## ordered Ta₀.₇₅Nb₀.₂₅S₁.₇₅Se₀.₂₅ (P3m1, #156), iodine at the selenium position (I_Se), 1 in 4
r²SCAN+D3(BJ) results
remark: doubtful: the cells may differ in a second way, such as a distortion that only some of them made, so their differences needn't come from the stated change
energy of substitution: -0.09 eV

## ordered Ga₀.₆Al₀.₄P₀.₆As₀.₄ (Cm, #8), selenium at the arsenic position (Se_As) (next to 3 Al and 1 Ga), 1 in 6
RPBE+D3 results
remark: doubtful: it includes the strain energy of another functional's geometry
energy of substitution: 0.49 eV

## NbWS₃Se (P3m1, #156), bromine at the sulfur position (Br_S) (site 2 of 3), 1 in 12
PET-OMat-S (machine-learned potential) results
remark: doubtful: it includes the strain energy of another functional's geometry
energy of substitution: 1.19 eV

## Pd2GeSi (Pmc21), Al substituting for Si, 1 in 8
r2SCAN results
remark: doubtful: it includes the strain energy of another functional's geometry
energy of substitution: -0.79 eV

## Sc5InN6 (Cmmm), O substituting for N (site 1 of 4), 1 in 12
PBE results
energy of substitution: -2.84 eV

## cubic AlAs, gallium at the aluminum position (Ga_Al), 1 in 27
AM05 results
remark: doubtful: it includes the strain energy of another functional's geometry
energy of substitution: 0.19 eV

## ordered BiGa₀.₅Al₀.₅O₃ (R3, #146), tin at the bismuth position (Sn_Bi) (site 1 of 2), 1 in 8
optB88-vdW results
remark: doubtful: it includes the strain energy of another functional's geometry
energy of substitution: 0.54 eV

## HfZrTiN₃ (P3m1, #156), bismuth at the hafnium position (Bi_Hf), 1 in 4
PBE results
remark: doubtful: it includes the strain energy of another functional's geometry
energy of substitution: 7.36 eV